| Crystal | Symmetry | Functional | Result | observed |
|---|---|---|---|---|
| LiPd8Sb2 | Immm | the Boltzmann equation for a metal (r2SCAN, scaled by Ziman's formula, with PBEsol's spin-orbit correction) | electrical resistivity due to phonon scattering at 77 K in the Ziman approximation, using r2SCAN with any correction for spin-orbit interaction 2.27 μΩ cm | - |
| antiperovskite InHo<sub>3</sub>N | - | r2SCAN meta-GGA | reflectance difference between polarizations at 633 nm 0 points; average interband ε<sub>2</sub> from 800 to 2500 nm 3.4; mean absorption cross section per unit volume of a small sphere in water at wavelengths from 700 to 1350 nm 1.75 μm² per μm³; mean absorption cross section per unit volume of a small sphere in water at wavelengths from 400 to 700 nm 14.0 μm² per μm³ | - |
| Y<sub>4</sub>GeS<sub>3</sub> | R-3m | r2SCAN meta-GGA | line resistivity at 8 nm linewidth and 300 K (square cross-section, r2SCAN with any spin-orbit coupling correction) 62.9 μΩ cm; r2SCAN Drude scattering time τ of electrons at 300 K, including any SOC correction 9.4 fs; electrical resistivity due to phonon scattering at 77 K in the Ziman approximation, using r2SCAN with any correction for spin-orbit interaction 6.80 μΩ cm; plasma energy ħω_p calculated with r2SCAN, including any SOC shift 3.56 eV; relative increase in electron-phonon resistivity with temperature at 300 K in r²SCAN (spin-orbit correction included, if any) 0.361 % per K; ratio of the largest to the smallest principal resistivity 1.36 | - |
| LaSI | Pbca | HSE06+D3 | formation energy -2.20 eV atom⁻¹ | - |
| D03 AlFe<sub>3</sub> | - | r2SCAN meta-GGA | density 6.70 g/cm³; E<sub>hull</sub> (compound itself excluded from the hull) 46 meV per atom; cohesive energy (E<sub>coh</sub>) 4.54 eV atom⁻¹; N(E<sub>F</sub>) 1.13 per eV per atom | density = 6.7 g/cm³ |
| Ta<sub>3</sub>LaSr<sub>2</sub>O<sub>11</sub> | Immm | HSE06 hybrid DFT | calculated bandgap 4.62 eV | - |
| orthorhombic PdS2 | Pbca | r2SCAN+rVV10 | formation energy -0.35 eV atom⁻¹ | formation enthalpy = -18.7 kcal/mol (298 K) |
| InAuTe<sub>2</sub> | I-42m | r2SCAN, intrinsic part, bands filled at 300 K | r²SCAN intrinsic SHC for a spin current polarized along its flow direction 2 ħ/e S/cm; intrinsic spin Hall conductivity calculated with r²SCAN -2 ħ/e S/cm | - |
| LiAsO<sub>3</sub> | C2/c | HSE06 hybrid DFT | magnetization M 0.00 μB per atom | - |
| In<sub>4</sub>NiLa | Cmcm | r2SCAN meta-GGA | room-temperature resistivity 23.1 μΩ cm | - |
| Si<sub>2</sub>Se | Pmmn | r2SCAN+rVV10 | formation energy -0.09 eV atom⁻¹ | - |
| InNi<sub>2</sub>Y<sub>2</sub> | P4/mbm | r2SCAN meta-GGA | r2SCAN electron-phonon resistivity at 300 K in the lowest-resistivity direction, including any SOC correction 25.94 μΩ cm | - |